Within r2SCAN+D4, triclinic H$_6$Si$_2$Te (P$\bar{1}$, No. 2) is found to have an atomic volume of 15.7 A^3/atom. MnSnF4 (I41md) was studied in PBE+U, where its net magnetization equals 0.00 μB per atom. Within r2SCAN meta-GGA, rhombohedral B$_2$K$_2$O$_6$Zr (R$\bar{3}$m, No. 166) is found to have a formation energy of -2.85 eV atom⁻¹. Within r2SCAN meta-GGA, tetragonal EuNbO$_4$ (I4$_1$/amd, No. 141) (remark: the magnetic order is undecided) is found to have a net magnetization of 1.00 μB per atom. orthorhombic PbSe (Cmcm, No. 63) (gap: HSE06, wavelength: 589, thickness: 500) was studied in r2SCAN+rVV10 with independent particles and HSE06's gap, at long wavelengths, where its long-wavelength refractive index (IPA) equals 3.85 and its independent-particle birefringence Δn in the long-wavelength limit equals 0.654. Measurements on PbSe (Fm-3m) find a refractive index of 4.65 (at 1240 nm). Within r2SCAN+rVV10, monoclinic Hg$_7$Ni$_2$Pb$_5$Rh$_4$ (Cm, No. 8) is found to have a shear modulus of 32 GPa and a Young modulus of 84 GPa. cubic CrF$_6$KPd (F$\bar{4}$3m, No. 216) was studied in HSE06 hybrid DFT, where its computed direct band gap equals 4.17 eV and its theoretical density equals 3.82 g cm⁻³. Within r2SCAN+rVV10, rhombohedral N$_2$NdPr (R$\bar{3}$m, No. 166) (remark: 4f moments left out) is found to have a net magnetization of 0.00 μB per atom. Within PBEsol+DMFT at 600 K with J = 0.2 eV, tetragonal Mo$_2$NiO$_6$ (P4$_2$/mnm, No. 136) (j: 0.2, double counting: following, kelvin: 600) is found to have a magnetic-ion contribution to the states at the poorer edge of the DMFT gap (0 if there is no gap or a wide band sets it) of 0.0 %. Within r2SCAN meta-GGA, orthorhombic FeGaLi$_2$O$_4$ (Pmn2$_1$, No. 31) is found to have a net magnetization of 0.00 μB per atom. monoclinic CrLiO$_4$V$_2$ (P2/c, No. 13) was studied in r2SCAN+U, where its theoretical density equals 4.99 g cm⁻³. Sb6O13 (Imm2) was studied in HSE06 hybrid DFT, where its computed direct band gap equals 3.66 eV. Within r2SCAN+rVV10, CsIBr (I4/mmm) is found to have a net magnetization of 0.00 μB per atom. Within r2SCAN meta-GGA, RuSi2P4 (Cm) is found to have an atomic volume of 16.4 A^3/atom. Mg2CoH7 (Fm-3m) was studied in r2SCAN meta-GGA, where its theoretical density equals 2.91 g cm⁻³ and its cohesive energy equals 2.55 eV atom⁻¹. YCo4B4 (P42/n) was studied in r2SCAN meta-GGA, where its shear modulus equals 124 GPa and its Young modulus equals 316 GPa. tetragonal LiNaO (P4/nmm, No. 129) was studied in G0W0 with the Bethe-Salpeter equation (from r2SCAN), where its computed E$_g$^opt (G0W0+BSE) equals 5.91 eV, its lowest direct excitonic transition energy from G₀W₀ and the Bethe–Salpeter equation equals 5.91 eV and its computed exciton binding energy included in the optical gap equals 0.81 eV. Within r2SCAN meta-GGA, inverse trirutile Cr$_2$O$_6$W (P4$_2$/mnm, No. 136) is found to have a shear modulus of 114 GPa and a Young modulus of 295 GPa. Within HSE06 hybrid DFT, orthorhombic Pt$_3$S$_4$Tl$_2$ (Immm, No. 71) is found to have a computed direct band gap of 1.60 eV. triclinic C$_8$H$_6$O$_4$S$_2$ (P$\bar{1}$, No. 2) was studied in r2SCAN+D4, where its computed bandgap energy equals 1.50 eV. monoclinic Fe$_2$Na$_3$O$_6$Sb (C2/m, No. 12) was studied in r2SCAN+U, where its formation energy equals -1.79 eV atom⁻¹. hexagonal C$_3$LaN$_3$ (P6$_3$/m, No. 176) was studied in r2SCAN meta-GGA, where its formation energy equals -0.25 eV atom⁻¹. FeCo3 (Pm-3m) was studied in DFT (PBE), where its net magnetization equals 1.85 μB per atom. Within DFT (PBE), SrPdSb (Pnma) is found to have a net magnetization of 0.00 μB per atom.